Calculated properties

According to r2SCAN meta-GGA, RuIrO4 in Cmmm has a cell volume per atom of 11 Å³/atom.

At the first-order quasi-harmonic phonons in HSE06 (with r²SCAN's k-mesh correction) level, monoclinic aluminum niobate shows a HSE06 equilibrium volume at room temperature with phonon contributions of 11.76 Å³/atom and a proportion of the positive thermal expansion contribution cancelled by negative-Grüneisen phonons at room temperature in HSE06 of 12 %.

According to r²SCAN, with a whole hole, trigonal Hf2ON in P-3m1, No. 164 (element: N, hole: whole) has an energy of the first inflection in the nitrogen K-edge XANES in the full core-hole (FCH) approximation of 397.7 eV, a N K-edge first-peak energy with a full core hole of 401.69 eV, a σ_abs at the first N K-edge XAS peak (FCH) of 1.821 Mb and an energy of the strongest N K-edge peak (full core hole) of 401.7 eV.

According to r2SCAN meta-GGA, tetragonal Ag2MgSiSe4 in I-4, No. 82 has a net spin moment of 0.0 μ_B/atom.

At the r²SCAN+rVV10 level, L10 MnGa in P4/mmm shows a net spin moment of 0.0 μ_B/atom.

According to r2SCAN meta-GGA, a (111)-oriented surface of monoclinic TaNbO2N2 in P2_1, No. 4 has a surface energy of 1.5 J/m².

According to r2SCAN meta-GGA, a (001)-oriented surface of tetragonal KTbTe4 in P4/nbm, No. 125 (remark: 4f levels left out) has a VBM depth below vacuum of 1.6 eV.

According to r²SCAN+rVV10, triclinic SbAs3Se6 in P-1, No. 2 has a ρ_calc of 5.06 g cm⁻³, a decomposition energy (negative if stable) of 9 meV/atom and an E_coh of 2.98 eV atom⁻¹.